compound, space group, case, functional, remark, result
trigonal Sn3Si5, P3m1, -, DFT (PBEsol), doubtful, density of states within about 0.4 eV of the Fermi level 0.198 states/eV per atom
stannite Cu2CdGeTe4, -, "Mg-for-Cd substitution (Mg_{Cd}), 1-in-4 replacement", hybrid DFT (HSE06), doubtful: it includes the strain energy of another functional's geometry, substitution energy -0.80 eV
orthorhombic Mo2Al2B7C, Fmm2, two solute atoms near each other, SG4, -, density of states within about 0.4 eV of the Fermi level 0.278 states/eV per atom
rhombohedral MnIr2Al4 (0001), R-3m, film thickness 6.7 Å, DFT (r2SCAN), -, mean distance to the nearest neighbour 2.508 Å; distance between the film's outermost nuclei 5.099 Å; shortest distance between two atoms 2.477 Å
MAX-phase Ti2GaC, -, "F-for-C substitution (F_{C}), 1-in-8 replacement", DFT (LDA), doubtful: it includes the strain energy of another functional's geometry, substitution energy -1.75 eV
tetragonal TiCoGe2 (100), P4/nmm, film thickness 7.4 Å, hybrid DFT (HSE06), -, work function 4.33 eV
tetragonal HfIrGa5, P4/mmm, "Ge-for-Ga substitution (Ge_{Ga}) (12-fold site), 10% Ge doping", DFT (r2SCAN), -, lattice constant a 4.254 Å; lattice constant c 6.566 Å; mean distance from the doped site to its 12 nearest neighbours 2.924 Å; change in volume per atom 0.736 %
Hf3ZrS4Se4, P2/m, "neutral Hf vacancy (site 2 of 3), 24-atom cell", HSE06+D3(BJ), -, computed widest gap near the Fermi level 1.456 eV; computed gap between filled and empty levels 1.456 eV
tetragonal Mn2FeSi, I4/mmm, "Bi-for-Si substitution (Bi_{Si}), 1-in-8 replacement", SOGGA, doubtful: it includes the strain energy of another functional's geometry, substitution energy 4.14 eV
trigonal Ga6Al2AsSb7, P3m1, -, HSE12s, -, computed gap between filled and empty levels 0.000 eV
monoclinic sodium nickelate, P2_1/c, -, r²SCAN+rVV10, -, net moment 0.25 μB/atom
tetragonal ThIr2Ge2, P4/nmm, "neutral Ir monovacancy (V_{Ir}) (5-fold site), 40-atom supercell, referenced to the pure elements", r²SCAN+SOC, doubtful: it includes the strain energy of another functional's geometry, defect formation energy 1.96 eV
trigonal Zn6S5Se (10-10), P31m, film thickness 17.2 Å, r²SCAN+SOC, -, electron affinity 3.49 eV
tetragonal MgCdPbHgSe4, I-4, -, PET-OMat-S (machine-learned potential), -, energy of formation -0.59 eV/atom
monoclinic Be8PO7, Cm, two solute atoms near each other, r²SCAN0, -, computed widest gap near the Fermi level 4.926 eV; computed gap between filled and empty levels 4.926 eV
MnCrAlO4 spinel, Imma, "neutral Mn monovacancy (V_{Mn}), 28-atom supercell", r²SCAN+rVV10, "doubtful: the moment doesn't fit the electron count, so bands are partly filled on this k-mesh", net spin moment of the cell 4.14 μB; largest spin moment on one atom 4.116 μB